DFT results

Calculations on the gas-phase conversion of SiBr4 to SiBr3SiCl3 via silylation by Si2Cl6 with release of SiBrCl3 with transition-state theory with Eckart tunneling on ωB97M-V//ωB97X-D3(BJ) (remark: not checked against measurements) yield a log10 P_rxn (per collision, T = 100 °C, high-pressure limit) of -50.3, a log10 P_rxn (per collision, T = 200 °C, high-pressure limit) of -40.9, a log10 P_rxn (per collision, T = 300 °C, high-pressure limit) of -34.8 and a log10 P_rxn (per collision, T = 400 °C, high-pressure limit) of -30.4.

Calculations on the gas-phase protolysis Sc(Me-amd)Cp2 + HI → Sc(Me-amd)CpI + CpH (Me-amd: N,N'-dimethylacetamidinate) with transition-state theory with Eckart tunneling on ωB97M-V//ωB97X-D3(BJ) (remark: this method missed its lab check on rates) yield a log10 P_rxn (per collision, T = 100 °C, high-pressure limit) of -11.3, a log10 P_rxn (per collision, T = 200 °C, high-pressure limit) of -10.0, a log10 P_rxn (per collision, T = 300 °C, high-pressure limit) of -9.1 and a log10 P_rxn (per collision, T = 400 °C, high-pressure limit) of -8.5.

With transition-state theory with Eckart tunneling on ωB97M-V//ωB97X-D3(BJ), we obtain for the homogeneous gas-phase protolytic reaction between In(CH3)3 and HBr producing In(CH3)2Br and CH4 (remark: this method missed its lab check on rates) a log10 P_rxn (per collision, T = 100 °C, high-pressure limit) of -5.2, a log10 P_rxn (per collision, T = 200 °C, high-pressure limit) of -5.0, a log10 P_rxn (per collision, T = 300 °C, high-pressure limit) of -4.8 and a log10 P_rxn (per collision, T = 400 °C, high-pressure limit) of -4.6.

Calculations on the gas-phase silylation IrCl3 + SiH2Cl2 → Ir(SiHCl2)Cl2 + HCl with transition-state theory with Eckart tunneling on ωB97M-V//ωB97X-D3(BJ) (remark: not checked against measurements; overstated, as the saddle lies below the reactants; strong spin-orbit coupling is left out) yield a log10 P_rxn (per collision, T = 100 °C, high-pressure limit) of 0.0, a log10 P_rxn (per collision, T = 200 °C, high-pressure limit) of -0.3, a log10 P_rxn (per collision, T = 300 °C, high-pressure limit) of -1.0 and a log10 P_rxn (per collision, T = 400 °C, high-pressure limit) of -1.5.

Calculations on the gas-phase silylation MoH2(EtCp)2 + SiH4 → MoH(EtCp)2(SiH3) + H2 with transition-state theory with Eckart tunneling on ωB97M-V//ωB97X-D3(BJ) (remark: not checked against measurements) yield a log10 P_rxn (per collision, T = 100 °C, high-pressure limit) of -33.4, a log10 P_rxn (per collision, T = 200 °C, high-pressure limit) of -27.5, a log10 P_rxn (per collision, T = 300 °C, high-pressure limit) of -23.5 and a log10 P_rxn (per collision, T = 400 °C, high-pressure limit) of -20.7.

Calculations on the gas-phase reaction MoH2Cp2 + cyclo[NHSiH2NHSiH2] → MoH(cyclo[NSiH2NHSiH2])Cp2 + H2 (second reactant: a molecular model of a silazane ring of two Si; surface modeled: silicon nitride) with transition-state theory with Eckart tunneling on ωB97M-V//ωB97X-D3(BJ) (remark: not checked against measurements; a structure keeps a stray imaginary mode) yield a log10 P_rxn (per collision, T = 100 °C, high-pressure limit) of -38.4, a log10 P_rxn (per collision, T = 200 °C, high-pressure limit) of -31.5, a log10 P_rxn (per collision, T = 300 °C, high-pressure limit) of -27.0 and a log10 P_rxn (per collision, T = 400 °C, high-pressure limit) of -23.8.

Calculations on the gas-phase ligand-exchange reaction TaI5 + SiH(CH3)3 → TaHI4 + SiI(CH3)3 with transition-state theory with Eckart tunneling on ωB97M-V//ωB97X-D3(BJ) (remark: not checked against measurements) yield a log10 P_rxn (per collision, T = 100 °C, high-pressure limit) of -11.1, a log10 P_rxn (per collision, T = 200 °C, high-pressure limit) of -10.0, a log10 P_rxn (per collision, T = 300 °C, high-pressure limit) of -9.3 and a log10 P_rxn (per collision, T = 400 °C, high-pressure limit) of -8.8.

Calculations on the gas-phase protolysis TaCl5 + CH3CH2OH → Ta(CH3CH2O)Cl4 + HCl with transition-state theory with Eckart tunneling on ωB97M-V//ωB97X-D3(BJ) (remark: this method missed its lab check on rates; overstated, as the saddle lies below the reactants) yield a log10 P_rxn (per collision, T = 100 °C, high-pressure limit) of -3.4, a log10 P_rxn (per collision, T = 200 °C, high-pressure limit) of -3.8, a log10 P_rxn (per collision, T = 300 °C, high-pressure limit) of -4.1 and a log10 P_rxn (per collision, T = 400 °C, high-pressure limit) of -4.2.

Calculations on the oxidative addition reaction RhCl(CO)2 + PH3 → RhH(PH2)Cl(CO)2 in the gas phase with transition-state theory with Eckart tunneling on ωB97M-V//ωB97X-D3(BJ) (remark: this method missed its lab check on rates; overstated, as the saddle lies below the reactants; may be far slower at low pressure; the pair may be trapped as a complex) yield a log10 P_rxn (per collision, T = 100 °C, high-pressure limit) of -0.1, a log10 P_rxn (per collision, T = 200 °C, high-pressure limit) of -0.6, a log10 P_rxn (per collision, T = 300 °C, high-pressure limit) of -1.2 and a log10 P_rxn (per collision, T = 400 °C, high-pressure limit) of -1.6.

Calculations on the vapor-phase exchange reaction of Si(CH3)3(N(CH3)2) with SiCl(CH3)3 producing SiCl(CH3)2(N(CH3)2) and Si(CH3)4 with transition-state theory with Eckart tunneling on ωB97M-V//ωB97X-D3(BJ) (remark: not checked against measurements) yield a log10 P_rxn (per collision, T = 100 °C, high-pressure limit) of -36.5, a log10 P_rxn (per collision, T = 200 °C, high-pressure limit) of -30.1, a log10 P_rxn (per collision, T = 300 °C, high-pressure limit) of -26.0 and a log10 P_rxn (per collision, T = 400 °C, high-pressure limit) of -23.1.

With transition-state theory with Eckart tunneling on ωB97M-V//ωB97X-D3(BJ), we obtain for the homogeneous gas-phase protolytic reaction between TiCl3F and HCl producing TiCl4 and HF (remark: this method missed its lab check on rates) a log10 P_rxn (per collision, T = 100 °C, high-pressure limit) of -12.8, a log10 P_rxn (per collision, T = 200 °C, high-pressure limit) of -11.0, a log10 P_rxn (per collision, T = 300 °C, high-pressure limit) of -9.7 and a log10 P_rxn (per collision, T = 400 °C, high-pressure limit) of -8.9.

Calculations on the gas-phase protolysis Hf(N(CH3)2)4 + H2O2 → Hf(N(CH3)2)3(OOH) + HN(CH3)2 with transition-state theory with Eckart tunneling on ωB97M-V//ωB97X-D3(BJ) (remark: this method missed its lab check on rates; part of the path wasn't followed, so the barrier may be higher; overstated, as the saddle lies below the reactants) yield a log10 P_rxn (per collision, T = 100 °C, high-pressure limit) of 0.0, a log10 P_rxn (per collision, T = 200 °C, high-pressure limit) of -0.4, a log10 P_rxn (per collision, T = 300 °C, high-pressure limit) of -1.1 and a log10 P_rxn (per collision, T = 400 °C, high-pressure limit) of -1.7.